Computed values

RPBE//rev-vdW-DF2 run on reaction Rh(C2H4)2(Cp)* + H* → Rh(C2H4)2* + CpH* on Rh(111) precovered with 5.1 H per nm², supercell area of 1.57 nm² (remark: the barrier may be too low, as DFT didn't follow the whole path; DFT didn't follow the whole path) finished: reaction barrier referenced to the separately adsorbed reactants = 0.87 eV
RPBE//rev-vdW-DF2 run on reaction Ru(EtCp)(dmpd)* + O* → Ru(cyclo[C(CHCH3)CHCHCHCH])(dmpd)* + OH* on Ru(10-11), dmpd: 2,4-dimethylpentadienyl finished: reaction barrier referenced to the separately adsorbed reactants = 1.28 eV
r2SCAN+rVV10//rev-vdW-DF2 run on the reaction CCH2CH2C* + O* → CCH2CHC* + OH* on Ir(211) (remark: the same calculation in rev-vdW-DF2 missed its lab check) finished: reaction barrier referenced to the separately adsorbed reactants = 1.39 eV
r2SCAN+rVV10//rev-vdW-DF2 run on reaction Mo(Cp)* + O* → Mo* + cyclo[CH(O)CHCHCHCH]* on Mo(110) (remark: the same calculation in rev-vdW-DF2 missed its lab check; the saddle has no imaginary mode on a rigid slab; the saddle is only one stage's, and another may be higher; a lower path, on which other bonds change too, may exist; the barrier may be far too high, as the path may not begin at the reactant's lowest pose; DFT didn't follow the whole path) finished: reaction barrier referenced to the separately adsorbed reactants = 2.37 eV